Simulation summary

gaseous Ti(NMe2)4(C2H4) by PBE0-D3(BJ) => shortest Ti-N distance (centre to ligand) 1.892 Å, longest Ti-N distance (centre to ligand) 1.915 Å, shortest Ti-C distance (centre to ligand) 4.211 Å, longest Ti-C distance (centre to ligand) 4.477 Å, intrinsic atomic orbital charge on the central Ti 1.32 e, Bader charge on the central Ti 2.12 e
CH₃CH(a) → CH₃(a) + CH(a), RhAl(110), Al/Rh termination by harmonic transition-state theory on optB88-vdW//rev-vdW-DF2 (remark: the same calculation in rev-vdW-DF2 missed its lab check on barriers) => log10 of the forward rate constant in s⁻¹ (200 °C) -0.3, log10 of the forward rate constant in s⁻¹ (300 °C) 2.1, log10 of the forward rate constant in s⁻¹ (400 °C) 3.8, log10 of the backward rate constant in s⁻¹ (300 °C, per site at unit coverages) 4.8
wurtzite Al₀.₈₃Sc₀.₁₇N containing 16.7 at.% lanthanum relative to total cations, fully relaxed, single Al₃₂Sc₈La₈N₄₈ SQS by r2SCAN+rVV10 (remark: not checked against measurements) => lattice constant a 3.328 Å, lattice constant c 5.198 Å
low-cristobalite SiO₂(101) (single-silanol coverage: 4.9 nm⁻²), band of the bend of OH bonded to Si (mixed with the motion of the slab's own bonds; Si-O stretch of OH bonded to Si; 2 modes per cell) at the reacting site before the step O-H* + SiH2I2 → O-SiH2I* + HI, 1.6 nm² per periodic cell by PBEsol (remark: not checked against measurements; rough, from few k-points) => infrared intensity (per cell, summed over both in-plane directions) 110 km/mol
splitting of a free MoS₂ molecule into neutral MoS and S fragments by CCSD(T)//ωB97X-D3(BJ) (remark: not checked against measurements; some of this molecule's thresholds have a large triples correction) => bond dissociation energy at 0 K 4.72 eV
Cl-covered Nb(110) (4.9 Cl atoms per nm² on the terrace), etch step *NbCl3 + *Cl → NbCl4(g) (the Nb is an adatom, and takes Cl from the terrace), 1.23 nm² slab cell by rev-vdW-DF2//r2SCAN+rVV10 (remark: not checked against measurements) => reaction energy (to the adsorbed products, before desorption) 0.36 eV, reaction energy (to the adsorbed product in its lowest form found) -0.01 eV
bare TiN(100), reaction MoO2Cl2 → MoO2Cl2* (between the inhibitors) at a full inhibitor layer of pivalic acid (bound by tBuCOOH → C5H9O2* + ½ H2; 3.9 per nm²), less one molecule per cell,, 1.78 nm² cell by optB88-vdW//r2SCAN+rVV10 (remark: not checked against measurements; the adsorbed precursor is ionized, so this holds only at about one per cell; the top may be a constrained point on the way into the layer) => activation barrier (from the adsorbed state) 0.46 eV
a-HfO₂ with an OH site density of 6.7 sites/nm², reaction O-H* + Ru(dmbd)(CO)3 → O-Ru(CO)3(dmbd·H)* (Ru(dmbd)(CO)3 = tricarbonyl(2,3-dimethylbutadiene)ruthenium), supercell area 1.19 nm², p_gas = 10 Pa by transition-state theory on r2SCAN+rVV10 (remark: this method missed its lab check on sticking probabilities; a lower path may exist; one patch of a glass that a learned potential made; the product can fall back, so it assumes a further step that takes 1 s; with estimated vibrations) => log10 of the net rate per site in s⁻¹, ignoring competing reactions (150 °C) -13.8, log10 of the net rate per site in s⁻¹, ignoring competing reactions (250 °C) -13.9, log10 of the net rate per site in s⁻¹, ignoring competing reactions (350 °C) -14.0, log10 of the net rate per site in s⁻¹, ignoring competing reactions (450 °C) -14.0
SnCl4 adsorbed on bare α-Al2O3(0001), coverage 0.73 per nm², intact by r2SCAN+rVV10 (remark: partly dissociated, with a bond stretched by over 18%; at best metastable, as a reacted form is lower in r2SCAN+rVV10) => deformation energy of the surface 2.55 eV, deformation energy of the adsorbate 4.11 eV, interaction energy of the deformed adsorbate and surface -9.30 eV, nonlocal dispersion term of the adsorption energy -0.58 eV, zero-point energy change on adsorption 0.03 eV, highest harmonic wavenumber of the adsorbate 467 cm-1
BaAl₂Si₂ in I4/mmm, structure optimized with r2SCAN by r2SCAN+SOC + Boltzmann transport with a constant relaxation time (remark: the same calculation in r2SCAN missed its lab check on Hall coefficients for a constant mean free path; a component's sign depends on the scattering that is assumed) => ordinary weak-field Hall coefficient at 295 K (negative if electron-like) (field along a) 5.29 ×10⁻¹⁰ m³/C, ordinary weak-field Hall coefficient at 295 K (negative if electron-like) (field along c) -5.52 ×10⁻¹⁰ m³/C, ordinary weak-field Hall coefficient at 295 K (negative if electron-like) (averaged over directions) 1.69 ×10⁻¹⁰ m³/C
pair of neutral Na and Cs atoms in vacuum, lowest-energy state found, μ > 0 for Cs(δ+) polarity by scalar-relativistic r2SCAN => dipole moment (0.2 Å apart) 5.07 D, dipole moment (0.25 Å apart) 3.62 D, dipole moment (0.3 Å apart) 0.96 D, dipole moment (0.4 Å apart) -1.90 D, dipole moment (0.45 Å apart) -2.14 D, dipole moment (0.5 Å apart) -0.28 D
Mn at the Σ3 (111)[1-10] STGB of Mo (bcc), replacing Mo, 2.91 solute atoms per nm² by LDA + Landauer transport (remark: the same calculation in r2SCAN missed its lab check on pure metals' clean boundaries; what a magnetic solute adds depends strongly on the functional; the functionals differ on the solute's moment; may not be converged; its magnetic state is unsure) => specific resistance added to the clean boundary's 0.050 fΩ m², specific resistance 0.808 fΩ m², mean electron reflection probability 50.6 %, Landauer conductance per area 0.6261 ×10¹⁵ S/m²
a-Si₃N₄ slab terminated by NH₂ (4.3 nm⁻²) and NH (4.3 nm⁻²), reaction Mo(CO)6 → MoC6O6(NH2)* (in which the surface's Si-N bond parts, with what it took from the surface in brackets) at a full inhibitor layer of butanoic acid (bound by nPrCOOH + NH2* → C4H7O2* + NH3; 4.3 per nm²), in-plane cell area 1.16 nm² by r2SCAN+rVV10 (remark: not checked against measurements; its edge-sharing tetrahedra may be unusually reactive; one patch of a glass that a learned potential made; the slab has a lower form) => reaction energy (from the separated reactants to the adsorbed products) 0.58 eV
amorphous InGaZnO4, In atom (bonded to 6 O; 3.39 Å from the defect) at an O vacancy holding one H (charge +1; as H on metal; the missing O was bonded to 2 Ga and 1 Zn; nearest metals Ga at 1.8 Å, Zn at 2.0 Å, Ga at 2.8 Å, In at 2.9 Å and In at 3.4 Å) by LAK on r2SCAN geometries (remark: such values missed their lab check, which had only other elements; a learned potential made the glass; includes a lasting rearrangement of the glass) => quadrupole coupling C_Q of ¹¹⁵In -329 MHz
polar Pca2₁ ZrO₂ containing Al on 6.25% of cation sites together with compensating O-site vacancies on 1.56% of O sites, ε = +1% (biaxial), (111) film, Zr₃₀Al₂O₆₃ SQS supercell, uniform P reversal, spacer and polar layers trading places by r2SCAN (remark: not checked against measurements) => switching barrier 25.0 meV per formula unit, energy of the reversed state relative to the start, with the dopants left in place 22.9 meV per formula unit, spontaneous polarization (half the charge switched along c) 34.4 μC/cm²
wurtzite ZnO containing 8.33 at.% beryllium relative to total cations, (0001) growth plane, -3% biaxial strain, one quasi-random Zn₄₄Be₄O₄₈ simulation cell, free of domain walls by PBEsol (remark: not checked against measurements) => piezoelectric constant e33 0.88 C/m², piezoelectric constant e31 -0.85 C/m², piezoelectric constant e15 -0.61 C/m², piezoelectric constant e31,f of a clamped film -1.24 C/m²